Simulation summary

1. theta-Al<sub>2</sub>O<sub>3</sub> [C2/m], silicon–nitrogen defect pair (SiAl–NO), charge +1, spin 1/2, on the Al site with 4 O at a mean 1.77 Å and the O site with 3 Al at a mean 1.79 Å, about C1 symmetry, nucleus: O with 1 Si at 1.64 Å and 2 Al at 1.97 to 1.98 Å, 2.69 Å from the atom with the most spin: PBEsol on HSE06 geometries ¹⁷O isotropic hyperfine coupling constant -1.48 MHz, ¹⁷O dipolar hyperfine coupling T (A∥ = a<sub>iso</sub> + 2T) -4.41 MHz, spin-up minus spin-down electron count in the atom's Voronoi cell 0.025 electrons